| crystal | symmetry | case | theory | remark | result |
|---|---|---|---|---|---|
| cubic copper | Fm-3m | cleavage fracture on a (111) plane decorated with As_Cu substitutional defects, As areal density 4.52 nm⁻², i.e. 1 per 4 in-plane primitive cells, uncharged cell, interlayer spacing 2.06 Å at the cut | r2SCAN+rVV10 on r2SCAN geometries | not checked against measurements | change in the work of rigid separation from the pure host value, per arsenic atom -1.21 eV; peak cohesive stress in unrelaxed cleavage, approximated by the stress at r2SCAN's peak-stress opening 18.3 GPa; peak traction change Δσ_max/σ_max,0 relative to the pure crystal (estimated at the r²SCAN peak opening) -24.0 % |
| cubic aluminum | Fm-3m | cleavage fracture on a (111) plane decorated with As_Al substitutional defects, As areal density 3.63 nm⁻², i.e. 1 per 4 in-plane primitive cells, uncharged cell, interlayer spacing 2.30 Å at the cut | DFT-r2SCAN | not checked against measurements | change in the work of rigid separation from the pure host value, per arsenic atom -0.58 eV; maximum traction under rigid separation 10.7 GPa; relative change in maximum cleavage stress compared with the pristine crystal -21.1 % |